Computed values

Compound; System; Method; Minimum Ru-Ru bond length between adsorbate and surface [Å]; Minimum adsorbate–surface C–Ru distance [Å]; Minimum adsorbate–surface O–Ru distance [Å]; Maximum Ru-C bond length within the adsorbate [Å]; Longest intra-adsorbate C-C bond length [Å]; Intra-adsorbate Ru–O bond length [Å]
Ru(dmbd)(CO)3 adsorbed on Ru(0001) precovered with 7.5 NH per nm²; 1.59 nm² cell, dmbd: 2,3-dimethylbutadiene; rev-vdW-DF2; 2.63; 2.06; 2.29; 2.24; 1.51; 2.29